| Formula | Space group | Case | Theory | Volume [Å³/atom] |
|---|---|---|---|---|
| 1T-NbS2 | - | - | r²SCAN+rVV10 | 19.5 |
| LuInGa2N4 | I-4 | - | r²SCAN | 13.6 |
| Ga4BP4Sb | No. 160 | under an applied pressure of 12 GPa | PET-OMAD-S (machine-learned potential) | 17.5 |
| Ba2Sr2ZnCd | No. 38 | - | PBEsol | 39.4 |
| Be2SiGeP3Sb | No. 1 | - | r²SCANh | 18.7 |
| YZn3N3 | P63/mmc | - | HSE06 | 12.4 |
| ZrZn2Sb | No. 119 | - | OFR2 | 18.2 |
| BaLaAu2Sn2 | No. 164 | +0.5% uniaxial deformation along [0001] | r²SCAN | 29.0 |
| Sc2ZnAl | P4/mmm | +1% biaxial strain in the (110) plane | PET-OMAD-S (machine-learned potential) | 18.7 |
| CsYIn2I6 | No. 146 | - | r²SCAN | 49.8 |
| KLaSTe | No. 160 | - | PBEsol | 32.6 |
| LaFeC | P4/nmm | - | PBEsol | 16.6 |